Calculations on TiNbC2 (P4/mmm) with MACE-MPA-0 (machine-learned potential) yield a volume of 10.8 A^3/atom.

With PBE, we obtain for the (10-10) surface of wurtzite ZnS (P63mc) (9.7 Å film) an ionization potential (IP) of 5.85 eV. When ZnS (phase not stated) is measured, the ionisation energy is 7.5 eV (photothreshold).

With PBE+D3, we obtain for ordered InAl0.5Ga0.5S3 (R3) a computed VBM–CBM gap of 0.87 eV.

With PBEsol, we obtain for the (110) surface of ordered Zr0.5Ti0.5N (P4/mmm) (thickness t = 11.0 Å) a surface energy σ of 1.46 J m-2.

Calculations on MgZn2O3 (P3m1) with PBE yield a cell parameter a of 3.271 Å, a c lattice constant of 7.976 Å, a D_calc of 4.563 g/cm³, a nearest-neighbor distance averaged over all atoms of 1.995 Å and an average distance between Mg and its 4 nearest neighbours of 1.988 Å.

With PW91, we obtain for the (111) surface of fcc cobalt (thickness t = 12.0 Å) a work function of 5.11 eV. When Co (fcc, Fm-3m) is measured, the work function is 5 eV.

With revPBE, we obtain for the (001) surface of rutile titanium dioxide (thickness t = 5.9 Å) a computed VBM–CBM gap of 2.75 eV. In the lab, bulk TiO2 (rutile, P42/mnm) shows a band gap of 3.1 eV (nominal reported gap).

Calculations on the (10-10) surface of wurtzite gallium arsenide (thickness t = 13.7 Å) with SCAN yield an ionization potential (IP) of 5.06 eV. Experiment gives GaAs (F-43m) an ionisation energy of 5.4 eV (clean surface prepared in UHV, approximate).

With PBE, we obtain for the (001) surface of NbW (P21/m) (10.6 Å film) a surface energy σ of 2.76 J m-2.

Calculations on a freestanding sheet of tetradymite-type Sb2SeTe2 (3-layer) with HSE03 yield a conduction band minimum below the vacuum level of 4.42 eV.

Calculations on the (100) surface of PdNiSi2 (Pmn2_1) (thickness t = 8.5 Å) with PBE yield a mean density of states in a window of roughly ±0.2 eV centred on EF of 0.411 states/eV per atom.

Calculations on a neutral Ti-on-Au antisite in β-Ti3Au (Pm-3n) (32-atom cell) with r2SCAN yield an average outward movement of the atoms coordinating the defect site of 0.003 Å and a maximum change in position of a host atom of 0.040 Å.

Calculations on ordered AlP0.5As0.5 (P-4m2) with r2SCANh yield a computed largest gap near EF of 2.042 eV and a computed energy gap between occupied and unoccupied states of 2.042 eV.

With PBE, we obtain for a neutral Sn interstitial in Pt2CdSn (P-6m2) (32-atom cell, from the pure elements) a formation energy of 0.26 eV.

Calculations on aluminum substituting for silicon (next to 2 Ge, 3 Mo, 3 Si and 2 W) in W2MoGe2Si4 (Cm) (substitution level 1/12) with r2SCAN yield a mean density of states in a window of roughly ±0.4 eV centred on EF of 0.170 states/eV per atom.

With HSE06@PBE, we obtain for Te8S (C2) a computed VBM–CBM gap of 0.54 eV.

Calculations on BN (boron nitride) (P-6m2) with r2SCAN+rVV10 yield an elastic stiffness c44 of 6.58 GPa.

With PBEsol, we obtain for cobalt substituting for silver (next to 3 F and 2 N) in Ag2Nb2N3F3 (C2) (12.5% Co-doped) a computed largest gap near EF of 0.461 eV and a computed energy gap between occupied and unoccupied states of 0.378 eV.

Calculations on the (11-20) surface of AuInTe2 (P3m1) (thickness t = 9.1 Å) with PBEsol yield an ionization potential (IP) of 5.10 eV.

With PBE, we obtain for the (010) surface of Ca2SnGe (Amm2) (4.7 Å film) a mean density of states in a window of roughly ±0.2 eV centred on EF of 1.066 states/eV per atom.

Calculations on titanium substituting for tin in HfSnPtSe6 (P3m1) (substitution level 1/4) with PBE+D3(BJ) (remark: doubtful) yield a total magnetic moment per cell of 0.109 μ_B and a maximum spin magnetic moment on a single atom of 0.027 μ_B.

Calculations on the (11-20) surface of ordered Cd0.5Zn0.5S (R3m) (thickness t = 4.0 Å) with HSE06@PBE yield an ionization potential (IP) of 6.86 eV.

Calculations on the (100) surface of SrCoNiAs2 (I-4m2) (thickness t = 4.0 Å) with PBE yield a mean density of states in a window of roughly ±0.2 eV centred on EF of 0.635 states/eV per atom and a spin polarisation near the Fermi level of -9.55 %.

With PBEsol, we obtain for the (11-20) surface of EuGe2-type calcium disilicide (thickness t = 3.9 Å) a mean density of states in a window of roughly ±0.2 eV centred on EF of 0.354 states/eV per atom.